Formula	Symmetry	Functional	States at the Fermi level [per eV per atom]
AuH3SBr3	Pc	r2SCAN+rVV10	0.064
ZrTi2Ni9	R-3m	r2SCAN meta-GGA	0.23